Within transition-state theory on r2SCAN+rVV10, the reaction O-TaCl4* + AlEt3 → O-TaEtCl3* + AlEt2Cl (ligand swap with a co-reactant; following O-H* + TaCl5 → O-TaCl4* + HCl; the grafted Ta is bonded to one O and one OH of the surface) on hydroxylated (101) surface of α-cristobalite SiO2, 4.9 OH nm⁻², all single silanols (cell cross-section 1.63 nm² parallel to the surface) (remark: not checked against measurements; a lower path may exist; the products lie above the transition state) is found to have a log10(k/s⁻¹) from the adsorbed state at 100 °C of 6.9, a log10(k/s⁻¹) from the adsorbed state at 200 °C of 8.0, a log10(k/s⁻¹) from the adsorbed state at 300 °C of 8.8 and a log10(k/s⁻¹) from the adsorbed state at 400 °C of 9.3.
The reaction N-H* + Si(NCO)4 → N-Si(NCO)3* + HNCO (first ligand exchange) on β-Si3N4(0001) with NH2 at 6.0 × 10¹⁴ cm⁻² and NH at 6.0 × 10¹⁴ cm⁻² (calculated in a cell of 1.50 square nanometers) was studied in transition-state theory on rev-vdW-DF2//r2SCAN+rVV10 (remark: r2SCAN+rVV10 missed its lab check on barriers), where its log10(k/s⁻¹) from the adsorbed state at 300 °C equals 10.3 and its log10(k/s⁻¹) from the adsorbed state at 400 °C equals 10.6.
Within transition-state theory on RPBE//r2SCAN+rVV10, the etch step *TaO + *F → TaOF(g) (the Ta is an adatom, and takes F from the terrace) on (110) surface of tantalum carrying 0.8 F per nm² on the terrace (simulation cell with a 1.23 nm² cross-section parallel to the surface) (remark: not checked against measurements; a higher saddle may lie on the way; its electronic state is in doubt; the products lie above the transition state) is found to have a log10 k for crossing the barrier at 25 °C (k in s⁻¹) of 8.8, a log10 k for crossing the barrier at 250 °C (k in s⁻¹) of 10.3 and a log10 k for crossing the barrier at 600 °C (k in s⁻¹) of 11.1.
Within transition-state theory on ωB97M-V//r2SCAN+rVV10, the reaction C2H5* + H* → C2H6(g) (recombinative desorption) at two top atoms that face each other across a trough (Al-C2H5 and As-H) on otherwise unpassivated AlAs(110) surface (cell cross-section 1.36 nm² parallel to the surface) (remark: r2SCAN+rVV10 missed its lab check on barriers) is found to have a log10 k (k in s⁻¹) at 400 °C of 3.6, a log10 k (k in s⁻¹) at 550 °C of 5.2 and a log10 k (k in s⁻¹) at 700 °C of 6.3.
Within transition-state theory on HSE06-D3(BJ)//r2SCAN+rVV10, the reaction O-SiH2(NHtBu)* + H2O → O-SiH2(OH)* + tBuNH2 (co-reactant's ligand exchange; following O-H* + SiH2(NHtBu)2 → O-SiH2(NHtBu)* + tBuNH2; the grafted Si is bonded to one O of the surface) on hydroxylated α-Al2O3 (0001) with a bridging OH density of 15.3 nm⁻² (calculated in a cell of 1.37 square nanometers) (remark: r2SCAN+rVV10 missed its lab check on barriers) is found to have a log10(k/s⁻¹) from the adsorbed state at 300 °C of 2.3 and a log10(k/s⁻¹) from the adsorbed state at 400 °C of 3.7.
The reaction WCl5 → WCl4* + Cl* (dissociative adsorption) on Cu(100) clean surface (cell cross-section 1.01 nm² parallel to the surface) was studied in transition-state theory on rev-vdW-DF2//r2SCAN+rVV10 (remark: r2SCAN+rVV10 missed its lab check on barriers), where its log10(k/s⁻¹) from the adsorbed state at 100 °C equals 9.9, its log10(k/s⁻¹) from the adsorbed state at 200 °C equals 10.6, its log10(k/s⁻¹) from the adsorbed state at 300 °C equals 11.0 and its log10(k/s⁻¹) from the adsorbed state at 400 °C equals 11.3.
Within transition-state theory on HSE06-D3(BJ)//r2SCAN+rVV10, the reaction CH3* + H* → CH4(g) (recombinative desorption) at two bonded surface atoms (In-CH3 and P-H) on otherwise clean A-face InP(111) in the 2×2 reconstruction (cell cross-section 1.80 nm² parallel to the surface) (remark: r2SCAN+rVV10 missed its lab check on barriers; a higher saddle may lie on the way) is found to have a log10 k (k in s⁻¹) at 400 °C of 0.3, a log10 k (k in s⁻¹) at 550 °C of 2.7 and a log10 k (k in s⁻¹) at 700 °C of 4.3.
The ligand transfer F* + HfCl4 → Cl* + HfFCl3, which hands Cl to a top La atom (originally bonded to 9 F) on (0001) LaF3 (simulation cell with a 1.33 nm² cross-section parallel to the surface) was studied in transition-state theory on HSE06-D3(BJ)//r2SCAN+rVV10 (remark: r2SCAN+rVV10 missed its lab check on barriers; a higher saddle may lie on the way; a lower path may exist; the products lie above the transition state), where its log10(k/s⁻¹) from the adsorbed state at 150 °C equals 7.1, its log10(k/s⁻¹) from the adsorbed state at 250 °C equals 8.2 and its log10(k/s⁻¹) from the adsorbed state at 350 °C equals 8.9.
Within transition-state theory on rev-vdW-DF2//r2SCAN+rVV10, the reaction Cl* + H* → HCl(g) (recombinative desorption) at an adatom and the nearest rest atom (Ge-Cl and Sn-H) on otherwise adsorbate-free Ge(111)-2×2 with adatoms (cell cross-section 1.66 nm² parallel to the surface) (remark: r2SCAN+rVV10 missed its lab check on barriers) is found to have a log10 k (k in s⁻¹) at 300 °C of 6.5, a log10 k (k in s⁻¹) at 400 °C of 7.5 and a log10 k (k in s⁻¹) at 500 °C of 8.2.
Within transition-state theory on HSE06-D3(BJ)//r2SCAN+rVV10, the reaction O-La(C5H5)2* + H2O → O-La(C5H5)(OH)* + CpH (co-reactant's ligand exchange; following O-H* + LaCp3 → O-La(C5H5)2* + CpH; the grafted La is bonded to one O and two OH of the surface) on hydroxylated hexagonal La2O3(0001), with 10.0 OH per nm² (1.20 nm² cell) (remark: r2SCAN+rVV10 missed its lab check on barriers; the barrier may be largely the molecule's release from another site; the products lie above the transition state; the reference surface relaxed to a lower form; the surface rearranged as it relaxed) is found to have a log10(k/s⁻¹) from the adsorbed state at 400 °C of 7.3.
Within transition-state theory on r2SCAN+rVV10, the reaction SiH2I2(g) → SiH2I* + I* (dissociative adsorption; SiH2I goes to the Si rest atom and I to the Si adatom) at an adatom and the nearest rest atom (bare Si and bare Si) on bare Si(111)-(2×2) surface with adatoms (cell cross-section 1.54 nm² parallel to the surface) (remark: this method missed its lab check on barriers) is found to have a log10(k/s⁻¹) from the adsorbed state at 800 °C of 11.0 and a log10(k/s⁻¹) from the adsorbed state at 1000 °C of 11.2.
The reaction TiCl4 → TiCl3* + Cl* (dissociative adsorption) on Ni(111) clean surface (cell cross-section 0.83 nm² parallel to the surface) was studied in transition-state theory on rev-vdW-DF2//r2SCAN+rVV10 (remark: r2SCAN+rVV10 missed its lab check on barriers), where its log10(k/s⁻¹) from the adsorbed state at 100 °C equals 10.7, its log10(k/s⁻¹) from the adsorbed state at 200 °C equals 11.2, its log10(k/s⁻¹) from the adsorbed state at 300 °C equals 11.6 and its log10(k/s⁻¹) from the adsorbed state at 400 °C equals 11.8.
The reaction N-AlMeCl* + NH2 → N-AlCl(NH2)* + Me (ligand's substitution by a radical; following N-H* + AlMe2Cl → N-AlMeCl* + CH4; the grafted Al is bonded to one N and one NH2 of the surface) on AlN (10-10) facet with one Al–NH2 bond per top Al and one N–H bond per top N (calculated in a cell of 0.93 square nanometers) was studied in transition-state theory on rev-vdW-DF2//r2SCAN+rVV10 (remark: not checked against measurements), where its log10(k/s⁻¹) from the adsorbed state at 300 °C equals 3.5 and its log10(k/s⁻¹) from the adsorbed state at 400 °C equals 4.5.
The ligand transfer F* + AlCl(CH3)2 → Cl* + AlF(CH3)2, which hands Cl to a top Al atom (originally bonded to 5 F) on α-AlF3(11-20) (1.39 nm² cell) was studied in transition-state theory on r2SCAN+rVV10 (remark: this method missed its lab check on barriers; a higher saddle may lie on the way; a lower path may exist; the products lie above the transition state), where its log10(k/s⁻¹) from the adsorbed state at 150 °C equals 10.4, its log10(k/s⁻¹) from the adsorbed state at 250 °C equals 10.8 and its log10(k/s⁻¹) from the adsorbed state at 350 °C equals 11.0.
Within transition-state theory on HSE06-D3(BJ)//r2SCAN+rVV10, the ligand transfer F* + SiHCl(CH3)2 → Cl* + SiHF(CH3)2, which hands Cl to a top Ga atom (originally bonded to 3 N and 3 F) on GaN(0001) with three F for every four top Ga atoms (simulation cell with a 1.40 nm² cross-section parallel to the surface) (remark: r2SCAN+rVV10 missed its lab check on barriers; a barrierless path may exist; a higher saddle may lie on the way; the polar slab has an unscreened field; the products lie above the transition state) is found to have a log10(k/s⁻¹) from the adsorbed state at 150 °C of 4.2, a log10(k/s⁻¹) from the adsorbed state at 250 °C of 5.8 and a log10(k/s⁻¹) from the adsorbed state at 350 °C of 6.8.
Within transition-state theory on HSE06-D3(BJ)//r2SCAN+rVV10, the reaction OH* + tBuOH → OtBu* + H2O (surface group's replacement) on hydroxylated β-Ga2O3(010), with 5.8 terminal OH and 5.8 bridging OH per nm² (1.37 nm² cell) (remark: not checked against measurements; the barrier may be largely the molecule's release from another site; the products lie above the transition state) is found to have a log10(k/s⁻¹) from the adsorbed state at 100 °C of 2.5, a log10(k/s⁻¹) from the adsorbed state at 200 °C of 4.7, a log10(k/s⁻¹) from the adsorbed state at 300 °C of 6.0 and a log10(k/s⁻¹) from the adsorbed state at 400 °C of 7.0.
Within transition-state theory on r2SCAN+rVV10, the reaction SiH3* + H* → SiH4(g) (recombinative desorption) at two neighbouring top atoms (In-SiH3 and In-H) on H-terminated InN(0001) apart from the reaction site (0.75 ML H coverage, 1.30 nm² surface cell) (remark: this method missed its lab check on barriers; its electronic state is in doubt) is found to have a log10 k (k in s⁻¹) at 400 °C of 4.2, a log10 k (k in s⁻¹) at 550 °C of 5.7 and a log10 k (k in s⁻¹) at 700 °C of 6.7.
The reaction C2H5* + H* → C2H6(g) (recombinative desorption) at two top atoms that face each other across a trough (In-C2H5 and As-H) on otherwise unpassivated InAs(110) surface (cell cross-section 1.57 nm² parallel to the surface) was studied in transition-state theory on HSE06-D3(BJ)//r2SCAN+rVV10 (remark: r2SCAN+rVV10 missed its lab check on barriers), where its log10 k (k in s⁻¹) at 400 °C equals 5.9, its log10 k (k in s⁻¹) at 550 °C equals 7.1 and its log10 k (k in s⁻¹) at 700 °C equals 7.9.
Within transition-state theory on rev-vdW-DF2//r2SCAN+rVV10, the etch step *NbO + *F → NbOF(g) (the Nb is an adatom, and takes F from the terrace) on (110) surface of niobium carrying 0.8 F per nm² on the terrace (simulation cell with a 1.23 nm² cross-section parallel to the surface) (remark: not checked against measurements; a higher saddle may lie on the way; its electronic state is in doubt; the products lie above the transition state) is found to have a log10 k for crossing the barrier at 25 °C (k in s⁻¹) of 7.5, a log10 k for crossing the barrier at 250 °C (k in s⁻¹) of 9.8 and a log10 k for crossing the barrier at 600 °C (k in s⁻¹) of 11.0.
The reaction O-H* + InCp → O-In* + CpH (first ligand exchange) on hydroxylated rutile SnO2(110), with 4.7 terminal OH and 4.7 bridging OH per nm² (1.29 nm² cell) was studied in transition-state theory on r2SCAN+rVV10 (remark: this method missed its lab check on barriers; a higher saddle may lie on the way; sensitive to the slab's thickness; the path was followed in a higher electronic state), where its log10(k/s⁻¹) from the adsorbed state at 100 °C equals 3.5, its log10(k/s⁻¹) from the adsorbed state at 200 °C equals 5.8, its log10(k/s⁻¹) from the adsorbed state at 300 °C equals 7.3 and its log10(k/s⁻¹) from the adsorbed state at 400 °C equals 8.3.
The etch step (*Ge)(*Si)(*SiH)Ge(OH) + H2O(g) + H2O(g) → (*Ge)(*SiH)Ge(OH)2 + *SiH + H2O(g) (H2O breaking the Ge-Si back bond, with a second H2O as the proton's relay) on Si0.5Ge0.5(100)-(2×1), with one H on each dimer atom (at the Ge that starts bonded to O at 1.81, Si at 2.40, Si at 2.48 and Ge at 2.45 Å, whose 2.40 Å bond breaks, 1.22 nm² cell) was studied in transition-state theory on HSE06-D3(BJ)//r2SCAN+rVV10 (remark: r2SCAN+rVV10 missed its lab check on barriers; one random arrangement of the alloy), where its log10(k/s⁻¹) for barrier crossing from the adsorbed state at 25 °C equals -22.4, its log10(k/s⁻¹) for barrier crossing from the adsorbed state at 250 °C equals -8.0 and its log10(k/s⁻¹) for barrier crossing from the adsorbed state at 600 °C equals -0.3.
The etch step (*Ge)GeI3 → *GeI + GeI2(g) (GeI2 leaving; once the site has reacted with 2 HI) on Ge(100)-(2×1):H with one H per dimer atom (computational cell spanning 1.28 nm² in the surface plane) was studied in transition-state theory on RPBE//r2SCAN+rVV10 (remark: r2SCAN+rVV10 missed its lab check on barriers), where its log₁₀ k at 25 °C (barrier crossing, k in s⁻¹) equals 4.8, its log₁₀ k at 250 °C (barrier crossing, k in s⁻¹) equals 8.3 and its log₁₀ k at 600 °C (barrier crossing, k in s⁻¹) equals 10.2.
The reaction Mg(C5H5)2(g) + H* → MgC5H5* + C5H6(g) (exchange with a surface group; the molecule's C atom bonds to the surface group's H atom, and the rest of the molecule stays on the surface) at a surface P atom on H-covered, 2×2-reconstructed GaP(001) surface (one H atom per surface dimer, 1.18 nm² supercell) was studied in transition-state theory on HSE06-D3(BJ)//r2SCAN+rVV10 (remark: not checked against measurements; the products lie above the transition state), where its log10(k/s⁻¹) from the adsorbed state at 400 °C equals 7.9, its log10(k/s⁻¹) from the adsorbed state at 550 °C equals 8.8 and its log10(k/s⁻¹) from the adsorbed state at 700 °C equals 9.5.
The etch step O2(g) → 2 O (each on 1 Ti) (O2 breaking its O-O bond) on bare TiN(100) surface (simulation cell with a 1.16 nm² cross-section parallel to the surface) was studied in transition-state theory on rev-vdW-DF2//r2SCAN+rVV10 (remark: not checked against measurements), where its log10(k/s⁻¹) from the adsorbed state at 25 °C equals 10.2, its log10(k/s⁻¹) from the adsorbed state at 250 °C equals 11.6 and its log10(k/s⁻¹) from the adsorbed state at 600 °C equals 12.3.
Within transition-state theory on r2SCAN+rVV10, the reaction O-H* + GaMe3 → O-GaMe2* + CH4 (first ligand exchange) on amorphous InGaZnO4 surface with 6.9 OH groups per square nanometer (calculated in a cell of 1.16 square nanometers) (remark: this method missed its lab check on barriers; one patch of a glass that a learned potential made) is found to have a log10(k/s⁻¹) from the adsorbed state at 100 °C of 5.1, a log10(k/s⁻¹) from the adsorbed state at 200 °C of 6.6, a log10(k/s⁻¹) from the adsorbed state at 300 °C of 7.6 and a log10(k/s⁻¹) from the adsorbed state at 400 °C of 8.3.
The reaction Me* + H* → CH4 (ligand's removal by adsorbed hydrogen; following CH4 → Me* + H*) on Al(111) clean surface (cell cross-section 1.10 nm² parallel to the surface) was studied in transition-state theory on RPBE//r2SCAN+rVV10 (remark: not checked against measurements), where its log10 k (k in s⁻¹) at 100 °C equals 0.3, its log10 k (k in s⁻¹) at 200 °C equals 3.0, its log10 k (k in s⁻¹) at 300 °C equals 4.7 and its log10 k (k in s⁻¹) at 400 °C equals 6.0.
The reaction O-H* + O-Zr(OH)3* → (O)2Zr(OH)2* + H2O (condensation; following O-H* + ZrCl4 → O-ZrCl3* + HCl and then O-ZrCl3* + H2O → O-ZrCl2(OH)* + HCl and then O-ZrCl2(OH)* + H2O → O-ZrCl(OH)2* + HCl and then O-ZrCl(OH)2* + H2O → O-Zr(OH)3* + HCl; the grafted Zr is bonded to two O and one OH of the surface) on hydroxylated monoclinic HfO2(-111) surface with terminal and bridging OH densities of 2.3 and 2.3 nm⁻², respectively (cell cross-section 1.31 nm² parallel to the surface) was studied in transition-state theory on ωB97M-V//r2SCAN+rVV10 (remark: not checked against measurements; the products lie above the transition state), where its log10 k (k in s⁻¹) at 100 °C equals -1.8, its log10 k (k in s⁻¹) at 200 °C equals 1.0, its log10 k (k in s⁻¹) at 300 °C equals 2.8 and its log10 k (k in s⁻¹) at 400 °C equals 4.1.
Within transition-state theory on HSE06-D3(BJ)//r2SCAN+rVV10, the reaction CH3* + H* → CH4(g) (recombinative desorption) at two bonded surface atoms (B-CH3 and N-H) on otherwise unpassivated GaN(10-10) surface (cell cross-section 1.32 nm² parallel to the surface) (remark: r2SCAN+rVV10 missed its lab check on barriers) is found to have a log10 k (k in s⁻¹) at 700 °C of 2.9, a log10 k (k in s⁻¹) at 900 °C of 4.7 and a log10 k (k in s⁻¹) at 1100 °C of 6.0.
Within transition-state theory on r2SCAN+rVV10, the reaction NH3(g) + CH3* → NH2* + CH4(g) (exchange with a surface group; the molecule's H atom bonds to the surface group's C atom, and the rest of the molecule stays on the surface) at a surface Al atom next to Ga on H-terminated GaN(0001) apart from the reaction site (θ_H = 0.75 ML, neighbouring Ga site occupied by H, cell area 1.05 nm²) (remark: not checked against measurements) is found to have a log10(k/s⁻¹) from the adsorbed state at 700 °C of 7.3, a log10(k/s⁻¹) from the adsorbed state at 900 °C of 8.2 and a log10(k/s⁻¹) from the adsorbed state at 1100 °C of 8.9.
Within transition-state theory on r2SCAN+rVV10, the reaction Al(CH3)2* → AlCH3* + CH3* (decomposition of an adsorbed fragment; the group's CH3 moves to a surface Ga atom that is bonded to its site, and its Al atom bonds to a surface As atom that is two bonds from its site) at two bonded surface atoms (Ga-CH3 and As-Al(CH3)2) on otherwise unpassivated GaAs(110) surface (cell cross-section 1.35 nm² parallel to the surface) (remark: this method missed its lab check on barriers; the surface rearranged as it relaxed) is found to have a log₁₀ of the first-order rate constant for crossing the barrier from the start of the path, in s⁻¹, at 400 °C of 8.3, a log₁₀ of the first-order rate constant for crossing the barrier from the start of the path, in s⁻¹, at 550 °C of 9.0 and a log₁₀ of the first-order rate constant for crossing the barrier from the start of the path, in s⁻¹, at 700 °C of 9.5.
Within transition-state theory on RPBE//r2SCAN+rVV10, the reaction CH3* + H* → CH4(g) (recombinative desorption) at two bonded surface atoms (Ga-CH3 and Sb-H) on otherwise unpassivated GaSb(110) surface (cell cross-section 1.58 nm² parallel to the surface) (remark: r2SCAN+rVV10 missed its lab check on barriers) is found to have a log10 k (k in s⁻¹) at 400 °C of 3.4, a log10 k (k in s⁻¹) at 550 °C of 5.2 and a log10 k (k in s⁻¹) at 700 °C of 6.4.
The etch step *OH + *OH → *O + H2O(g) (H2O forming from OH and a neighbouring OH; once the site has reacted with 2 HBr) on clean (111) face of Y2O3 in the bixbyite structure (computational cell spanning 1.94 nm² in the surface plane) was studied in transition-state theory on r2SCAN+rVV10 (remark: not checked against measurements; the initial surface may have a lower form; the products lie above the transition state; the saddle may be that of another motion), where its log₁₀ k at 25 °C (barrier crossing, k in s⁻¹) equals -24.2, its log₁₀ k at 250 °C (barrier crossing, k in s⁻¹) equals -8.1 and its log₁₀ k at 600 °C (barrier crossing, k in s⁻¹) equals 0.5.